crystal	symmetry	method	remark	net moment [μB per atom]
aluminum ruthenium oxide (AlRuO4)	I4_1md	DFT-r2SCAN	-	0.00
ZnMo2O4	Pmma	r2SCAN+U	-	0.00
NiScGa15Sn7O40	Pm	r2SCANh	-	0.00
LiGaO2	I-42d	DFT-HSE06	-	0.00
Li3SnF6	R-3	r2SCAN+rVV10	-	0.00
manganese scandium rhenium oxide (MnScReO7)	P-3	r2SCAN+U+rVV10	the magnetic order is undecided	0.30
indium aluminum nitride (In5Al7N7)	P3m1	DFT-r2SCAN	-	0.00
Ca2BN2H	Pnma	DFT-r2SCAN	-	0.00
cadmium zinc beryllium sulfide (CdZn2BeS4)	Pmn2_1	DFT-r2SCAN	-	0.00
strontium cadmium arsenide (SrCd2As2)	P6_3/mmc	r2SCAN+rVV10	-	0.00
Ca4La6IrPd39Al10	Pmm2	DFT-r2SCAN	-	0.00
vanadium gallium carbide (V3GaC)	Cmcm	DFT-r2SCAN	-	0.00